First-principles data

the reaction HCOOH* → HCOO* + H* on Mo(321) precovered with 3.0 (CH3)3CN per nm², 1.67 nm² cell | r²SCAN+rVV10//rev-vdW-DF2 (remark: not checked against measurements; the layer rearranges into a lower form than its reference; the layer rearranges into a higher form than its reference, and a lower one may exist; the layer has a lower arrangement that the search missed; the search may have missed a lower arrangement of the layer) | reaction energy (each species adsorbed separately) -1.76 eV
amorphous mixed oxide of indium, gallium and zinc in the atomic proportions 2:3:1, Ga atom (neighbours O at 1.84, 1.85 and 1.85 Å; H at 1.61 Å; nearest metal Ga at 3.08 Å; 1.61 Å from the defect) at an O vacancy holding two H (charge 0; as two H on metals; the missing O was bonded to 1 In and 2 Ga; nearest metals Ga at 1.8 Å, In at 2.2 Å, Ga at 2.4 Å, Ga at 3.4 Å and Ga at 3.8 Å) | LAK on r²SCAN geometries (remark: such values missed their lab check; a learned potential made the glass) | quadrupole coupling C_Q of ⁷¹Ga 7.0 MHz | field-gradient asymmetry η 0.41